DFT results

amorphous gallium-zinc oxide (5:1 Ga:Zn), O atom (bonded to 3 Ga; 3.50 Å from the defect) at interstitial H (charge +1; as a hydroxyl; nearest metals Ga at 2.5 Å, Ga at 2.5 Å, Ga at 2.8 Å, Zn at 3.1 Å and Zn at 3.3 Å); HSE06 on r2SCAN geometries (remark: such values missed their lab check; a learned potential made the glass); ¹⁷O quadrupolar coupling constant C_Q: 6.66 MHz
(0001)-oriented hexagonal La2O3 with a hydroxylated surface carrying 10.0 OH sites per nm², surface O atom (bonded to 2 La, and to Ti of the adsorbate; level with the adsorbate-free surface's top heavy atom; one of 2 alike) beside the adsorbed product of the step O-H* + O-Ti(NMe2)3* → (O)2Ti(NMe2)2* + HNMe2 (earlier: Ti(NMe2)4 binds at O-H and loses NMe2 as HNMe2), surface coverage 0.83 nm⁻²; PBEsol ΔSCF on r2SCAN+rVV10 geometries (remark: its lab check passed, but had no case like this; one of several forms of this termination; the surface is metastable, as it has a lower form; the substrate's O line converged slowly; the product may have lower forms; a little less sure, as it converged slowly); O 1s binding energy shift relative to the substrate peak: 0.93 eV
amorphous HfO2 with 6.7 F per nm², Ta atom (bonded to 5 Cl, and to F of the surface) of intact adsorbed TaCl5, coverage 0.84 per nm²; PBEsol ΔSCF on r2SCAN+rVV10 geometries (remark: not checked against measurements; one small patch, and a learned potential made the glass; the surface is metastable, as it has a lower form; less sure, as electrons probably drifted into a level that the hole pulls down; less sure for a transition metal in a compound); XPS chemical shift of Ta 4f7/2 vs. Ta bonded to 5 Cl in TaCl5(g): -0.40 eV
B impurity at the bcc-W Σ13(431)[-111] STGB, 1 solute atom per 1.02 nm²; PBEsol (remark: only its sign in r2SCAN was checked against measurements); free-surface minus interface segregation energy per solute atom (Rice-Wang, negative = embrittling), with the solute at its as-cleaved surface site: 0.70 eV
polar orthorhombic (Pca21) Hf0.5Zr0.5O2 with Y on 6.25% of the cation sites and W on 3.12% of the cation sites, stress-free, one quasi-random Zr15Hf14Y2WO64 cell; LDA (remark: not checked against measurements); mean high-frequency relative permittivity: 5.37
gas-phase ion-pair formation e⁻ + Te(NH2)(NHtBu) → Te(NH2)⁻ + NHtBu⁺ (rearranged) + e⁻; B2GP-PLYP-D3(BJ)//ωB97X-D3(BJ) (remark: not checked against measurements); thermochemical threshold at 0 K: 5.56 eV
amorphous indium-gallium oxide (1:5 In:Ga), Ga atom (neighbours O at 1.85, 1.86 and 1.97 Å; H at 1.52 Å; nearest metal Ga at 2.99 Å; 1.52 Å from the defect) at interstitial H (charge -1; as H on metal; nearest metals Ga at 1.5 Å, Ga at 2.6 Å, Ga at 2.7 Å, In at 2.8 Å and Ga at 3.1 Å); HSE06 ΔSCF on r2SCAN geometries (remark: not checked against measurements; a learned potential made the glass; usually not the lowest form at this charge; includes a lasting rearrangement of the glass; without the cell's charged background, about 0.2 eV higher per unit of positive charge); core-electron binding energy shift ΔCEBE of Ga 2p from the Ga mean in the defect-free film: -0.43 eV
Ta(NtBu)(NEt2)3 adsorbed on bare β-Ga2O3(010), non-dissociative adsorption, θ = 0.49 nm⁻²; ωB97M-V//r2SCAN+rVV10 (remark: not checked against measurements; the surface is metastable, as it has a lower form); binding energy to the surface (negative if bound): -4.21 eV